Within r2SCAN meta-GGA, ZnInCrSe4 (space group Imma) is found to have a Neel temperature of 61 K, a mean field temperature of 117 K, a Curie Weiss temperature of 42 K, a magnon bandwidth of 40 meV, a fastest magnon speed of 5.4 km/s and a slowest magnon speed of 2.2 km/s.
Within r2SCAN meta-GGA, SrCuSi2 (space group Pnma, No. 62) is found to have a nearest neighbours (Si–Si) of 2.36 Å, a nearest neighbours (Cu–Si) of 2.46 Å and a nearest neighbours (Sr–Si) of 3.13 Å.
K2PbTe3O12 (space group R-3m) was studied in HSE06 hybrid DFT, where its calculated least direct gap equals 2.44 eV, its calculated band gap with spin-orbit coupling equals 2.43 eV and its calculated least direct gap with spin-orbit coupling equals 2.45 eV.
Within r2SCAN meta-GGA, MgMn2Pd5 (space group I4/mmm, No. 139) is found to have a magnetic moment of 0.00 μB per atom.
Within r2SCAN+rVV10, Na4ThS4 (space group C2/m, No. 12) is found to have an electron density of states mass of 2.3 m_e, an effective density of conduction states at 300 K of 8.6e+19 per cm³, a distance to the next conduction band of 0.30 eV, a hole mass of 2.1 m_e, a hole density of states mass of 4.9 m_e and an effective density of valence states at 300 K of 2.7e+20 per cm³.
Within r2SCAN with spin–orbit coupling, CsMgPdF5 (space group Imma, No. 74) is found to have a valence spin splitting of 0.00 meV, a valence spin splitting coefficient α of 0.00 eV Å, a conduction spin splitting of 0.00 meV and a conduction spin splitting coefficient α of 0.00 eV Å.
CrFeRh4Ga2 (space group P4/mmm, No. 123) was studied in r2SCAN meta-GGA, where its magnetisation equals 0.87 T and its spin polarisation at Fermi level equals 91 %.
Mn(C4H4N2)2(SeCN)2 (space group C2/m, No. 12) was studied in r2SCAN+rVV10, where its electrons per atom (filled shells, H 1s) equals 0.6, its band centre from the valence band top (filled shells, H 1s) equals -7.26 eV, its electrons per atom (filled shells, Se 4p) equals 4.3 and its band centre from the valence band top (filled shells, Se 4p) equals -2.01 eV.
Mg6PtGa (space group I4/mmm) was studied in r2SCAN meta-GGA, where its colour CIELAB (L*) equals 93, its colour CIELAB (a*) equals -2, its colour CIELAB (b*) equals 4 and its colour CIELAB (C*) equals 4.
Ca3Ag2Ge3 (space group Cmcm, No. 63) was studied in r2SCAN meta-GGA, where its mean interband ε2 from 800 to 2500 nm equals 16.
Within r2SCAN meta-GGA, Tl2AgCuI4 (space group I-42m) is found to have a r2SCAN gap without the coupling of 1.22 eV.
Sr5RhAu2 (space group C2/c) was studied in r2SCAN meta-GGA, where its mean Bader basin volume (Sr) equals 24.8 Å³, its mean Bader basin volume (Rh) equals 45.8 Å³ and its mean Bader basin volume (Au) equals 51.2 Å³.
Within r2SCAN meta-GGA, LaMgZn2In (space group I-4m2) is found to have a shear modulus of 42.0 GPa, a Young's modulus of 103 GPa, a Poisson ratio of 0.23, a density of 6.04 g/cm³, a hydrostatic bulk modulus of 63.0 GPa and a universal anisotropy index of 0.20.
Within r2SCAN meta-GGA, CaHfTiPt2 (space group I-4m2, No. 119) is found to have a states at the Fermi level per eV per atom of its element (Ca 3d) of 0.36, a states at the Fermi level per eV per atom of its element (Hf 5d) of 0.40, a states at the Fermi level per eV per atom of its element (Ti 3d) of 0.76 and a states at the Fermi level per eV per atom of its element (Pt 5d) of 0.092.
nickel gallium sulfide (space group C2, No. 5) was studied in r2SCAN meta-GGA, where its mean Bader charge (Ni) equals 0.84 e, its mean Bader charge (Ga) equals 1.31 e and its mean Bader charge (S) equals -0.86 e.
Nb3SeBr6Cl (space group P3m1, No. 156) was studied in r2SCAN+rVV10, where its field gradient Vzz (Nb) equals -9.21 ×10²¹ V/m², its field gradient's asymmetry (Nb) equals 0.01, its quadrupole coupling size (Nb) equals 71.3 MHz, its highest NQR line (Nb) equals 11.9 MHz, its field gradient Vzz (Se) equals -2.12 ×10²¹ V/m² and its field gradient's asymmetry (Se) equals 0.00.